First-principles data

Formula	Symmetry	System	Theory	ΔEf [eV/atom]
Bi0.75Sb1.25S3	Pnma	random alloy	r2SCAN+rVV10	-0.37
Sr6GeO8	Fm-3m	-	r2SCAN	-2.73
Zr₄C₃O	Cmmm	-	r2SCAN	-1.53
Cr0.25V0.75B	Cmcm	random alloy	r2SCAN	-0.79
ZrTeSe	C2/m	-	r2SCAN+rVV10	-1.31
Ca₁.₅Sr₂.₅IrO₆	R3̄c	random solid solution	r2SCAN	-2.53
Ti₁.₂₅Sc₃.₇₅Ge₃	P6₃/mcm	random solid solution	r2SCAN	-0.83
Ni₂Si₀.₈₇₅Ge₀.₁₂₅O₄	Fd3̄m	random solid solution	r2SCAN+U	-1.99
Mg₀.₈₇₅Cu₀.₁₂₅WO₄	P2/c	random solid solution	r2SCAN	-2.54
Ti1.25Sc3.75Si3	P63/mcm	random alloy	r2SCAN	-0.76
V3SCl7	Cm	-	r2SCAN+U+rVV10	-1.40
PdSO₃ (palladium(II) sulfite)	P2₁/m	-	r2SCAN+rVV10	-0.90